{"compound": "bare β-Si3N4(0001)", "system": "band of the antisymmetric C-H stretch of CH3 bonded to N (the highest in wavenumber of 3 such; one mode per cell) at the reacting site after the step SiMe3(NMe2) → SiMe3* + NMe2*, 1.5 nm² cell", "method": "rev-vdW-DF2", "remark": "such values missed their lab check in r2SCAN+rVV10; the product may have lower forms", "harmonic wavenumber [cm-1]": 3054}
{"compound": "OH-terminated α-cristobalite SiO₂(101) with 4.9 single Si-OH groups per nm²", "system": "band of the O-H stretch of hydrogen-bonded OH bonded to Si (one mode per cell) at the reacting site after the step O-H* + HfCl4 → O-HfCl3* + HCl, computational cell 1.6 nm² in area", "method": "r²SCAN+rVV10", "remark": "such values missed their lab check in r2SCAN+rVV10; the product may have lower forms", "harmonic wavenumber [cm-1]": 3634, "harmonic wavenumber with D in place of H [cm-1]": 2647}
{"compound": "Ge(100)-(2×1), with one H on each dimer atom", "system": "band of the skeletal bend at N bonded to two C and Hf (mixed with the skeletal bend at Hf bonded to Ge and three N; the higher in wavenumber of 2 such; one mode per cell) at the reacting site after the step Ge-H* + Hf(NEtMe)4 → Ge-Hf(NEtMe)3* + HNEtMe, 1.3 nm² cell", "method": "DFT (PBEsol)", "remark": "the product may have lower forms", "harmonic wavenumber [cm-1]": 406}
{"compound": "ferroelectric orthorhombic hafnium oxide", "system": "C on the O site adjacent to Si on the Hf site (C_O–Si_Hf), charge -2, at a 4-fold site of O, C1 symmetry, local vibrational mode: the highest of 2, mainly a stretch of Si-C", "method": "DFT (r2SCAN)", "remark": "its lab check passed, but had no case like this", "harmonic wavenumber [cm-1]": 854, "harmonic wavenumber (³⁰Si in place of ²⁸Si at the defect's Si) [cm-1]": 851, "harmonic wavenumber (¹³C in place of ¹²C at the defect's C) [cm-1]": 831}
{"compound": "Mo(110), with half a layer of O in threefold hollows (2×1)", "system": "band of the umbrella of CH3 bonded to N (mixed with the antisymmetric deformation of CH3 bonded to N; 2 modes per cell) at the reacting site after the step SiMe3(NMe2) → SiMe3* + NMe2*, 1.1 nm² cell", "method": "rev-vdW-DF2", "remark": "such values missed their lab check in r2SCAN+rVV10; the product may have lower forms", "harmonic wavenumber (intensity-weighted mean) [cm-1]": 1359}
{"compound": "pristine Al(111)", "system": "band of the skeletal bend at CH bonded to two C and Ru (mixed with the bend of CH bonded to two C and Ru; skeletal bend at Ru bonded to four Al and five C; the higher in wavenumber of 2 such; 2 modes per cell) at the reacting site after the step RuCp2 → Ru(C5H5)* + C5H5*, computational cell 1.1 nm² in area", "method": "r²SCAN+rVV10", "remark": "such values missed their lab check in r2SCAN+rVV10; the product may have lower forms", "harmonic wavenumber (intensity-weighted mean) [cm-1]": 828}
{"compound": "ZB gallium arsenide", "system": "Mg on the Ga site adjacent to O on the As site (Mg_Ga–O_As), charge -2, Cs symmetry, local vibrational mode: the 3rd highest of 3", "method": "HSE06 at r²SCAN's lattice", "harmonic wavenumber (64-site cell, one k-point) [cm-1]": 315}
{"compound": "cubic Y2O3", "space_group": "Ia-3", "system": "F on O's site next to Si on Y's site, charge 0, C1 symmetry, local vibrational mode: the 2nd highest of 3", "method": "PBEsol at r²SCAN's lattice", "remark": "its lab check passed, but had no case like this", "harmonic wavenumber [cm-1]": 720}
{"compound": "Ir(111), with a quarter layer of O in fcc hollows (2×2)", "system": "band of the skeletal bend at CH bonded to two C and Ru (mixed with the C-C stretch of CH bonded to two C and Ru; the highest in wavenumber of 3 such; one mode per cell) at the reacting site after the step Ru(EtCp)2 → C14H17Ru* + H* (Ru(EtCp)2 dissociates at a C-H bond of an ethyl's CH3), computational cell 1.0 nm² in area", "method": "DFT (PBEsol)", "remark": "such values missed their lab check in r2SCAN+rVV10; the product may have lower forms", "harmonic wavenumber [cm-1]": 887}
{"compound": "anatase TiO₂(001) with a terminal OH density of 4.7 nm⁻²", "system": "band of the bend of OH bonded to Ti (mixed with the Ti-O stretch of OH bonded to Ti; the 2nd highest in wavenumber of 4 such; 2 modes per cell), computational cell 1.3 nm² in area", "method": "DFT (PBEsol)", "remark": "such values missed their lab check in r2SCAN+rVV10; the real surface's full reconstruction is left out", "harmonic wavenumber (intensity-weighted mean) [cm-1]": 934}
{"compound": "Ru(0001) with a (2×2) O adlayer at quarter-monolayer coverage in hcp hollows", "system": "band of the antisymmetric N-C stretch of CH3 bonded to N (mixed with the rock of CH3 bonded to N; the higher in wavenumber of 2 such; 2 modes per cell) at the reacting site after the step Hf(NMe2)4 → Hf(NMe2)3* + NMe2*, computational cell 1.0 nm² in area", "method": "r²SCAN+rVV10", "remark": "such values missed their lab check in r2SCAN+rVV10; the product may have lower forms", "harmonic wavenumber (intensity-weighted mean) [cm-1]": 1156}
{"compound": "otherwise H-covered Si(110)", "system": "band of the bend of SiH bonded to Ge and two Si (2 modes per cell) at the reacting site after the step SiH2Cl2(g) → SiH2Cl* + Cl* (at two bonded surface atoms (bare Si and bare Ge)), 1.3 nm² cell", "method": "rev-vdW-DF2", "remark": "the product may have lower forms", "harmonic wavenumber (intensity-weighted mean) [cm-1]": 604}
{"compound": "4H-SiC", "space_group": "P63mc", "system": "Be on Si's site next to interstitial F, 4H polytype, charge -1, C1 symmetry, local vibrational mode: the 2nd highest of 5", "method": "DFT (r2SCAN)", "remark": "may lie within the host's longitudinal optical band", "harmonic wavenumber [cm-1]": 976}
{"compound": "pristine Co(0001)", "system": "band of the bend of NH bonded to C and two Co (mixed with the bend of CH bonded to two C; the highest in wavenumber of 3 such; one mode per cell) at the reacting site after the step aniline → NHPh* + H* (aniline dissociates at a bond to H), computational cell 0.8 nm² in area", "method": "DFT (PBEsol)", "remark": "such values missed their lab check in r2SCAN+rVV10; the product may have lower forms", "harmonic wavenumber [cm-1]": 1098}
{"compound": "amorphous InGaZnO₄ surface model (OH coverage = 6.9 nm⁻²)", "system": "band of the umbrella of CH3 bonded to Sn (3 modes per cell) at the reacting site before the step O-SnMe3* + H2O → O-SnMe2(OH)* + CH4 (earlier: SnMe4 binds at O-H and loses Me as CH4), computational cell 1.2 nm² in area", "method": "rev-vdW-DF2", "remark": "such values missed their lab check in r2SCAN+rVV10; one small patch, and a learned potential made the glass", "harmonic wavenumber (intensity-weighted mean) [cm-1]": 1161}
{"compound": "zinc-blende ZnSe", "system": "N on the Se site adjacent to a vacant Se site (N_Se–Va_Se), charge +1, Cs symmetry, local vibrational mode: the highest of 4, mainly a stretch of Zn-N", "method": "PBEsol at r²SCAN's lattice", "remark": "the structure may be metastable in r2SCAN", "harmonic wavenumber (64-site cell, one k-point) [cm-1]": 595}
{"compound": "zinc-blende aluminum arsenide", "space_group": "F4̄3m, cubic", "system": "vacant As site adjacent to H at an interstitial site (Va_As–Hᵢ), charge -1, Cs symmetry, local vibrational mode: the 3rd highest of 5, a bend or wag of H across its bonds to Al and Al", "method": "DFT (r2SCAN)", "harmonic wavenumber [cm-1]": 515, "harmonic wavenumber (64-site cell, one k-point) [cm-1]": 505}
{"compound": "zinc-blende gallium phosphide", "space_group": "F4̄3m, cubic", "system": "Si on the Ga site adjacent to Si on the Ga site (Si_Ga–Si_Ga), charge 0, Cs symmetry, local vibrational mode: the 3rd highest of 6", "method": "DFT (r2SCAN)", "remark": "the structure may be metastable in r2SCAN", "harmonic wavenumber [cm-1]": 472, "harmonic wavenumber (64-site cell, one k-point) [cm-1]": 473, "harmonic wavenumber (³⁰Si in place of ²⁸Si at both of the defect's Si) [cm-1]": 463}
{"compound": "zinc-blende indium phosphide", "system": "C on the P site adjacent to a vacant P site (C_P–Va_P), charge +2, Cs symmetry, local vibrational mode: the highest of 3, mainly a stretch of In-C", "method": "DFT (r2SCAN)", "harmonic wavenumber [cm-1]": 582, "harmonic wavenumber (64-site cell, one k-point) [cm-1]": 586, "harmonic wavenumber (¹³C in place of ¹²C at the defect's C) [cm-1]": 560}
{"compound": "α-quartz germanium dioxide", "system": "N on the O site adjacent to H at an interstitial site (N_O–Hᵢ), charge 0, C1 symmetry, local vibrational mode: the highest of 3, mainly a stretch of N-H", "method": "DFT (r2SCAN)", "harmonic wavenumber [cm-1]": 3417, "harmonic wavenumber (D in place of the defect's H) [cm-1]": 2496, "harmonic wavenumber (¹⁵N in place of ¹⁴N at the defect's N) [cm-1]": 3410}
{"compound": "monoclinic zirconia", "system": "N on the O site adjacent to Y on the Zr site (N_O–Y_Zr), charge +4, at a 3-fold site of O, C1 symmetry, local vibrational mode: the 3rd highest of 3", "method": "RPBE at r²SCAN's lattice", "remark": "its lab check passed, but had no case like this; the structure may be metastable in r2SCAN", "harmonic wavenumber [cm-1]": 872}
{"compound": "wurtzite ZnO", "space_group": "P63mc", "system": "N on O's site next to interstitial Zn, charge +1, C1 symmetry, local vibrational mode: the 3rd highest of 3 found about its light atoms, mostly of atoms other than the defect's N, in a phonon gap", "method": "RPBE at r²SCAN's lattice", "remark": "its lab check passed, but had no case like this", "harmonic wavenumber [cm-1]": 283}
{"compound": "rhombohedral lanthanum aluminate", "system": "N on the O site adjacent to N on the O site (N_O–N_O), charge 0, C1 symmetry, local vibrational mode: the only one found about its light atoms", "method": "PBEsol at r²SCAN's lattice", "remark": "its lab check passed, but had no case like this", "harmonic wavenumber [cm-1]": 804}
{"compound": "CuAu-I ordered InGaAs₂", "system": "C on the As site adjacent to Sn on the In site (C_As–Sn_In), In and Ga in alternate (001) planes (the real alloy is mostly random), charge 0, Cs symmetry, local vibrational mode: the 2nd highest of 3", "method": "RPBE at r²SCAN's lattice", "harmonic wavenumber (64-site cell, one k-point) [cm-1]": 529}
{"compound": "cubic boron arsenide", "system": "vacant B site adjacent to H at an interstitial site (Va_B–Hᵢ), charge 0, C3v symmetry, local vibrational mode: the highest of 2, mainly a stretch of As-H", "method": "HSE06 at r²SCAN's lattice", "harmonic wavenumber (64-site cell, one k-point) [cm-1]": 2137}
{"compound": "gallium antimonide-I", "system": "Si on the Sb site adjacent to a vacant Sb site (Si_Sb–Va_Sb), charge +2, Cs symmetry, local vibrational mode: the highest of 3, mainly a stretch of Ga-Si", "method": "PBEsol at r²SCAN's lattice", "harmonic wavenumber (64-site cell, one k-point) [cm-1]": 372}
{"compound": "zinc-blende ZnS(110), with one H2S for each top Zn, a third of them split into SH and H", "system": "band of the S-H stretch of weakly hydrogen-bonded SH2 bonded to Zn (the higher in wavenumber of 2 such; one mode per cell) at the reacting site after the step S-H* + MoO2Cl2 → S-MoO2Cl* + HCl, 1.2 nm² cell", "method": "DFT (PBEsol)", "remark": "the product may have lower forms", "harmonic wavenumber [cm-1]": 2346}